crystal & case & method & remark & result \\
\hline
H at the Σ5 (210)[001] symmetric tilt grain boundary in bcc Mo & most stable interstitial site, one solute atom per 0.89 nm² & DFT (r2SCAN) & this method missed its lab check & segregation energy from an interstitial site in bulk Mo (negative if bound) -0.89 eV \\
N at the coincidence boundary between Mo (110) and TiN (001) & areal solute density 1/0.84 nm⁻², commensurate 12:10 surface cells, θ = 26.2°, ε(TiN) = -1.9%, -4.1% & DFT (r2SCAN) & not checked against measurements; an idealized interface, with no sites tried inside the TiN & segregation energy from an interstitial site in bulk Mo (negative if bound) (most stable site) -2.32 eV \\